With DFT-r2SCAN, we obtain for Ba4RuO6 [R-3c] a compression modulus of 88 GPa. Calculations on Rb11Bi5O12 [Cm] with r²SCAN+rVV10 yield a compression modulus of 27 GPa.